{"formula": "gaseous Hf(MeCp)2Me", "case": "name: methylbis(methylcyclopentadienyl)hafnium", "xc": "ωB97M-V//ωB97X-D3(BJ)", "remark": "not checked against measurements", "vertical ionization energy [eV]": 5.44, "adiabatic ionisation energy [eV]": 5.41, "adiabatic electron affinity [eV]": 0.13, "anion VDE [eV]": 0.20}
{"formula": "gaseous Se(OH)", "case": "name: hydroxoselenium", "xc": "PBE0-D3(BJ)//ωB97X-D3(BJ)", "remark": "not checked against measurements", "vertical ionization energy [eV]": 9.23, "adiabatic ionisation energy [eV]": 9.10, "vertical electron affinity (VEA) [eV]": 1.49, "adiabatic electron affinity [eV]": 1.67, "anion VDE [eV]": 1.81}
{"formula": "gaseous MoO2Cl(OEt)", "case": "name: chloro(ethoxo)dioxomolybdenum", "xc": "CCSD(T)//ωB97X-D3(BJ)", "remark": "not checked against measurements", "vertical ionization energy [eV]": 11.31, "vertical electron affinity (VEA) [eV]": 0.81, "adiabatic electron affinity [eV]": 1.88, "anion VDE [eV]": 2.50}
{"formula": "gaseous benzotriazole", "xc": "r2SCAN-D4//ωB97X-D3(BJ)", "remark": "this method's mean absolute error is over its lab check's limit", "vertical ionization energy [eV]": 8.85}
{"formula": "gaseous GeCl2(CO)", "case": "name: carbonyldichlorogermanium", "xc": "CCSD(T)//ωB97X-D3(BJ)", "remark": "not checked against measurements", "vertical ionization energy [eV]": 10.16, "adiabatic ionisation energy [eV]": 9.55, "vertical electron affinity (VEA) [eV]": 0.57, "adiabatic electron affinity [eV]": 1.31, "anion VDE [eV]": 1.91}
{"formula": "gaseous TiOF", "case": "name: fluorooxotitanium", "xc": "ωB97M-V//ωB97X-D3(BJ)", "remark": "not checked against measurements; unsure, as CCSD(T) disagrees", "vertical ionization energy [eV]": 8.67}
{"formula": "gaseous SiF4(thf)", "case": "name: tetrafluoro(tetrahydrofuran)silicon", "xc": "ωB97M-V//ωB97X-D3(BJ)", "remark": "not checked against measurements", "vertical ionization energy [eV]": 10.90, "AIE (cation is a loosely bound fragment complex) [eV]": 9.34}
{"formula": "gaseous Zn(Me-amd)2", "case": "name: bis(N,N'-dimethylacetamidinato)zinc", "xc": "r2SCAN-D4//ωB97X-D3(BJ)", "remark": "not checked against measurements", "vertical ionization energy [eV]": 6.56, "adiabatic ionisation energy [eV]": 6.59}
{"formula": "gaseous SnMeBr3", "case": "name: tribromo(methyl)tin", "xc": "PBE0-D3(BJ)//ωB97X-D3(BJ)", "remark": "not checked against measurements", "vertical ionization energy [eV]": 10.13, "adiabatic ionisation energy [eV]": 9.66, "vertical electron affinity (VEA) [eV]": 0.73, "adiabatic electron affinity [eV]": 2.00, "anion VDE [eV]": 3.07}
{"formula": "gaseous Ti(NMe2)", "case": "name: (dimethylamido)titanium", "xc": "B2GP-PLYP-D3(BJ)//ωB97X-D3(BJ)", "remark": "not checked against measurements; a ground state's spin is unsure", "vertical ionization energy [eV]": 6.00, "vertical electron affinity (VEA) [eV]": 0.61, "adiabatic electron affinity [eV]": 0.68}
{"formula": "gaseous Ga(SiMe3)Cl2", "case": "name: dichloro(trimethylsilyl)gallium", "xc": "r2SCAN-D4//ωB97X-D3(BJ)", "remark": "not checked against measurements", "vertical ionization energy [eV]": 9.25, "adiabatic ionisation energy [eV]": 8.58, "vertical electron affinity (VEA) [eV]": 0.37, "adiabatic electron affinity [eV]": 1.27, "anion VDE [eV]": 2.24}
{"formula": "gaseous Sb(CF3)Cl2", "case": "name: dichloro(trifluoromethyl)antimony", "xc": "r2SCAN-D4//ωB97X-D3(BJ)", "remark": "not checked against measurements", "vertical ionization energy [eV]": 10.03, "adiabatic ionisation energy [eV]": 9.57, "vertical electron affinity (VEA) [eV]": 0.64, "adiabatic electron affinity [eV]": 2.06, "anion VDE [eV]": 3.58}